Calculated properties

| compound | symmetry | case | functional | remark | result |
|---|---|---|---|---|---|
| Mg<sub>2</sub>SnGeN<sub>4</sub>(110) | Pmn2<sub>1</sub> | outermost layer GeN, subsurface MgN, from the bulk band edges | r²SCAN | - | conduction band minimum below the vacuum level 3.55 eV |
| Ca2CuZn2P3 | P63/mmc | Cu on Zn's site, in the growth that favours it most | r2SCAN with HSE06 band edges | further charges may be stable | ΔH<sub>f</sub> (E<sub>F</sub> = E<sub>VBM</sub> + E<sub>g</sub>/2) -0.47 eV |